| Compound | Symmetry | Functional | Result |
|---|---|---|---|
| C8H16MnN6O8 | P2_1/c | r2SCAN+rVV10 | manganese 3d occupation number per atom 5.2; centre of gravity of the occupied Mn 3d states with respect to the top of the valence band -1.57 eV; carbon 2p occupation number per atom 2.4; centre of gravity of the occupied C 2p states with respect to the top of the valence band -6.56 eV; oxygen 2p occupation number per atom 5.0; centre of gravity of the occupied O 2p states with respect to the top of the valence band -5.37 eV |
| LaGaSe2 | C2 | r2SCAN+rVV10 | lanthanum 5d occupation number per atom 1.9; lanthanum 4f occupation number per atom 0.2; centre of gravity of the occupied La 4f states with respect to the top of the valence band -1.79 eV; gallium 4s occupation number per atom 1.4; centre of gravity of the occupied Ga 4s states with respect to the top of the valence band -4.93 eV; gallium 4p occupation number per atom 1.5 |